| Compound | Symmetry | Case | Theory | Computed band gap [eV] |
|---|---|---|---|---|
| orthorhombic InGaPAs | Pmm2, orthorhombic | (010) face, film thickness 10.2 Å | HSE06 | 1.3 |
| monoclinic Ga₄NP₂As | Cm, monoclinic | (010) face, film thickness 9.3 Å | PBEsol | 1.0 |
| rhombohedral Al₂PAs | R-3m, rhombohedral | (11-20) face, film thickness 3.6 Å | HSE06 | 0.8 |
| CaSn₂Te₃ | - | (001)-oriented film, approx. thickness: 13 Å, orientation: {110} (parent cubic basis), substitution: S for outermost Te | HSE06 | 1.1 |